DFT results

[DD-PBE0 on HSE06 geometries] AlN (aluminium nitride), P-on-Al substitution (P_Al), charge -3, spin 1/2, about C1 symmetry, nucleus: Al with 4 N at 1.86 to 1.92 Å and 1 P at 2.55 Å, 2.55 Å from the atom with the most spin (remark: this charge is never the stable one; rough, as it's sensitive to the k-mesh; the isotropic part lacks core polarization): ²⁷Al isotropic hyperfine coupling constant = -7.20 MHz, ²⁷Al anisotropic hyperfine constant b (A∥ = a + 2b) = 1.21 MHz
[HSE] alpha-aluminium oxide (No. 167), N-on-O substitution (N_O), charge +2, spin 1/2, about C1 symmetry, nucleus: Al with 6 O at 1.84 to 2.04 Å, 2.88 Å from the atom with the most spin (remark: the isotropic part lacks core polarization): ²⁷Al isotropic hyperfine coupling constant = 13.4 MHz, ²⁷Al anisotropic hyperfine constant b (A∥ = a + 2b) = 2.08 MHz